DFT results

Q: What does r2SCAN meta-GGA give for Cl-doped Zn2SnO4 (P4122), 6.25% Cl_O, 3.1×10²¹ cm⁻³ (periodic array of neutral dopants, site beside 3 Zn and 1 Sn, at the undoped r2SCAN lattice, site symmetry 1) (remark: not checked against measurements)?
A: The mean nearest-neighbour distance of chlorine is 2.434 Å, the length of the shortest bond to chlorine is 2.346 Å, the longest Cl nearest-neighbor bond length is 2.493 Å, the Cl off-center displacement is 0.38 Å and the mean undoped-host bond length at the substitution site is 2.042 Å.